compound; symmetry; system; method; result
MgPd6Ga; P4/mmm; -; r²SCAN+D3(BJ)-ATM; calculated bandgap energy 0.00 eV
Ni4Cu3Zn; I4/mmm; -0.8% biaxial strain in the (100) plane; r2SCAN; volume per atom 11.0 Å³/atom
Y3TiCo8; R3m; -; LDA; net magnetization 0.00 μB per atom
CoNi3Cu4; I4/mmm; at 15 gigapascals; HSE06; calculated bandgap energy 0.00 eV